Calculated properties

crystal, symmetry, system, theory, remark, net magnetic moment μ [Bohr magnetons per atom]
FeRh2In, Fm-3m, "(110) surface, 6.5 Å film", HSE12s, -, 1.19
β-manganese monoselenide, -, -, DFT (PBEsol), -, 2.44
(0001)-oriented hexagonal Ru3Co surface, P63/mmc, 4.2 Å thick film, DFT (PBEsol), -, 0.18
FeCo5Ni2, I4/mmm, -, hybrid DFT (HSE06), -, 1.77
(110)-oriented orthorhombic Rh3Ni surface, Pmmm, 6.5 Å thick film, HSEsol, -, 1.16
tetragonal HfFeGe, I4/mmm, -, DFT (r2SCAN), -, 0.86
(0001)-oriented hexagonal CrRu3 surface, P63/mmc, 6.3 Å thick film, DFT-LDA, -, 0.14
(010)-oriented orthorhombic MnFe3Co2 surface, Cmmm, 11.9 Å thick film, hybrid DFT (HSE06), -, 2.65
NaPrTiO4, P4/nmm, "(100) surface, 3.7 Å film", DFT (PBEsol), -, 0.29
(110)-oriented cubic Ta2WMn surface, Fm-3m, 11.1 Å thick film, DFT (PBEsol), -, 0.19
CrCo5, C2/m, "(100) surface, 14.7 Å film", DFT (PBEsol), doubtful, 0.78
monoclinic Mg5VO6, C2/m, -, r²SCAN+D3(BJ)-ATM, -, 0.25
(110)-oriented tetragonal Cr5Al surface, P4/mmm, 8.1 Å thick film, r²SCAN+rVV10, doubtful, 1.72
monoclinic Rb4TiVF10, C2/m, -, GAM, -, 0.19
(110)-oriented tetragonal IrCoPtAl surface, P4mm, 3.9 Å thick film, DFT (PBEsol), -, 0.52
(100)-oriented tetragonal FeIr2Pt surface, I-4m2, 5.7 Å thick film, HISS, -, 1.34